Calculated properties

GaBi [P4/nmm], (100) surface, 7.0 Å film; DFT-PBE; density of states N(E) averaged over approximately EF ± 0.2 eV: 0.563 states/eV per atom